First-principles data

Task: estimate the HSE06+D3(BJ) result for a silicon dopant on a phosphorus site (Si<sub>P</sub>) (site 1 of 3) in Ga<sub>3</sub>Al<sub>3</sub>P<sub>5</sub>As (#25) (on 1 of 10 sublattice sites).
Answer: calculated maximum gap around the Fermi energy 1.493 eV and calculated HOMO-LUMO energy gap ΔE<sub>HL</sub> 0.000 eV

Q: What does HSE06 give for a neutral Ge-on-Si antisite in SnSi2Ge3 (I-4m2) (30-atom cell)?
A: The calculated maximum gap around the Fermi energy is 0.765 eV and the calculated HOMO-LUMO energy gap ΔE<sub>HL</sub> is 0.765 eV.